Computed values

| crystal | symmetry | system | measured | method | remark | formation energy per atom [eV atom⁻¹] |
|---|---|---|---|---|---|---|
| orthorhombic Sr3Pd3GaSn2 | Amm2 | - | - | GGA-PBEsol | - | -0.69 |
| orthorhombic CaZrO3 | - | - | formation enthalpy -1766.9 kJ/mol (298 K) | GGA-PBEsol | - | -3.38 |
| trigonal PbZnTe2 | P3m1 | sheet, 1L nanosheet | - | r²SCAN+D3(BJ) | - | -0.25 |
| trigonal AlPSiS | P3m1 | - | - | rVV10 | - | -0.59 |
| monoclinic HfMoSn3Se10 | Cm | sheet, 1L nanosheet | - | r²SCAN+rVV10+SOC | doubtful: it includes the strain energy of another functional's geometry | -0.54 |
| orthorhombic Pd6Cu5Ge | Cmmm | - | - | BEEF-vdW | doubtful: it includes the strain energy of another functional's geometry | -0.22 |
| tetragonal YScZnIn | P4_2/mmc | - | - | GGA-PBEsol | - | -0.41 |
| monoclinic Cs2CaZn2Se4 | C2/m | - | - | PET-OMAD-S+D3(BJ) (machine-learned potential) | - | -1.22 |